Ni5GeB2 (I4/mcm)
functional: DFT (r2SCAN)
interband imaginary permittivity ε″ at 3 eV: 9.0
interband imaginary permittivity ε″ at 5 eV: 8.5

HfRhPdZn (F-43m)
functional: DFT (r2SCAN)
interband imaginary permittivity ε″ at 0.5 eV: 73
interband imaginary permittivity ε″ at 0.75 eV: 19
interband imaginary permittivity ε″ at 1 eV: 27
interband imaginary permittivity ε″ at 1.25 eV: 18
interband imaginary permittivity ε″ at 1.5 eV: 15
interband imaginary permittivity ε″ at 2 eV: 9.0